First-principles data

Q: What does ωB97M-V//ωB97X-D3(BJ) give for the gas-phase dissociative ionization e⁻ + AlCpH2 → AlH2⁺ + Cp + 2 e⁻ (remark: not checked against measurements)?
A: The 0 K thermochemical threshold energy is 10.47 eV.

Q: What does optB88-vdW//r2SCAN+rVV10 give for the reaction RuO4 → RuO3* + O* at a full inhibitor layer of thiophene (bound by thiophene → C4H3S* + ½ H2; 3.9 per nm²), less one molecule per cell, on bare (100) face of TiN (cell footprint 1.78 nm²) (remark: not checked against measurements; its electronic state is in doubt; other bonds change too)?
A: The final-state energy with products adsorbed, relative to reactants at infinite separation is -6.01 eV.

Task: estimate the unimolecular rate theory on PBE0-D3(BJ) result for gaseous CH3C(O)CHCCH2 (10 Pa in 100 Pa of N2) (remark: the same calculation in ωB97M-V missed its lab check on main-group rates; faster routes may be missing).
Answer: decadic logarithm of the maximum total rate coefficient for single-step unimolecular decomposition in s⁻¹ at 100 °C -25.0, decadic logarithm of the maximum total rate coefficient for single-step unimolecular decomposition in s⁻¹ at 200 °C -15.5, decadic logarithm of the maximum total rate coefficient for single-step unimolecular decomposition in s⁻¹ at 300 °C -9.4, decadic logarithm of the maximum total rate coefficient for single-step unimolecular decomposition in s⁻¹ at 400 °C -5.1 and temperature giving an upper bound of 0.01 s⁻¹ on the total first-order rate constant for one-step unimolecular decomposition 500 °C

Task: estimate the rev-vdW-DF2 result for Hf(N(CH3)2)2(NH3)Cp adsorbed on Hf/N-terminated HfN(100) (remark: the program warned about an electronic state).
Answer: nearest-neighbour Hf_ads–N_surf distance 2.35 Å, nearest-neighbor distance from adsorbate Hf to surface Hf 3.22 Å, nearest-neighbour N_ads–Hf_surf distance 2.30 Å, nearest-neighbour C_ads–Hf_surf distance 2.59 Å, max. Hf-N bond length (adsorbate) 2.46 Å and max. C-N bond length (adsorbate) 1.47 Å

Task: estimate the PBEsol on HSE06 geometries result for Ge on Si's site in α-quartz SiO2 in P3221 (charge -1, spin 1/2, about C1 symmetry, nucleus: Ge with 4 O at 1.80 to 1.92 Å, part of the defect and with the most spin) (remark: a lower, rearranged state exists; the isotropic part lacks core polarization).
Answer: isotropic ⁷³Ge hyperfine constant -724 MHz and ⁷³Ge dipolar hyperfine constant T (A∥ = a_iso + 2T) -9.74 MHz

Q: What does DFT-HSE06 give for N on O's site in amorphous In-Ga oxide (In:Ga = 1:2) (at an O site originally bonded to Ga at 1.93 Å, Ga at 1.95 Å, Ga at 1.97 Å, In at 2.15 Å) (remark: a learned potential made the glass; not checked against measurements, and a related check on crystals missed; a single hole may be bound too weakly; one site in one model; may include the glass's own relaxation; includes a lasting rearrangement of the glass)?
A: The donor ionization energy (0/+1) is 0.82 eV, the trap depth E_c − E_t (-1/0) is 0.68 eV, the trap level E_t − E_v (0/+1) is 2.14 eV and the acceptor ionization energy (-1/0) is 2.28 eV.

Task: estimate the transition-state theory on optB88-vdW//r2SCAN+rVV10 result for the reaction MoO2Cl2 → MoOCl2* + O* at a full inhibitor layer of butylphosphonic acid (bound by BuPO3H2 → PC4H10O3* + ½ H2; 5.7 per nm²) on bare ruthenium(0001) (1.57 nm² slab cell, gas phase at 10 Pa) (remark: not checked against measurements; an inhibitor lifts off the surface, over an unknown barrier; from a constrained structure, not a true saddle; includes a rearrangement of the surface; other bonds change too; the adsorbed precursor is ionized, so this holds only at about one per cell; the inhibitors move aside, over an unknown barrier; the reference layer relaxed to a lower form; the top may be a constrained point on the way into the layer; with estimated vibrations).
Answer: log10 k_fwd (k_fwd in s⁻¹, adsorbed reactant) at 400 °C -3.4

Task: estimate the HSE06 (relaxed in HSE06) result for oxygen interstitial (O_i) in a-In-Ga-Zn-O with In:Ga:Zn = 2:1:2 (site relaxing to a peroxide at q = 0, first O: d(O–Zn) = 1.99, 1.99 Å, second O: d(O–Zn) = 1.96 Å, d(O–In) = 2.24 Å) (remark: a learned potential made the glass; not checked against measurements, and a related check on crystals missed; one site in one model; a lower form of another sort isn't counted; the glass itself moved as HSE06 relaxed it).
Answer: trap depth E_c − E_t (-1/0) -0.05 eV and acceptor ionization energy (-1/0) 2.48 eV